{"compound": "a-Ga2O3", "system": "Ga atom (bonded to 4 O; to 5 O without the defect; 3.27 Å from the defect) at an O vacancy (charge +2; the missing O was bonded to 2 Ga; nearest metals Ga at 2.4 Å, Ga at 2.7 Å, Ga at 3.0 Å, Ga at 3.3 Å and Ga at 3.5 Å)", "method": "r2SCAN", "remark": "such values missed their lab check; a learned potential made the glass; the sign means little, as η is near 1", "⁷¹Ga NMR quadrupolar coupling parameter C_Q [MHz]": -21.0, "EFG tensor asymmetry": 0.95}